First-principles data

When Hf4Cu11Ni (Cm) is calculated with HSE06 (remark: doubtful: it includes the strain energy of another functional's geometry), the ΔE_mix vs. Pmmn HfNi3 and Pmmn HfCu3 is -2.059 meV/atom.